crystal & theory & remark & ΔE of reaction with adsorbates at infinite separation [eV] \\
\hline
Ru(OH)_ads → Ru_ads + OH_ads on ruthenium (10$\bar{1}$1) & rev-vdW-DF2 & this method puts whole depositions too far uphill & 0.17 \\
loss of one Cl atom from adsorbed Al(CH$_3$)$_2$BrCl to the surface, forming Al(CH$_3$)$_2$Br* and Cl*, on Al-terminated Al$_3$Ta(110) & rev-vdW-DF2 & this method puts whole depositions too far uphill & -0.22 \\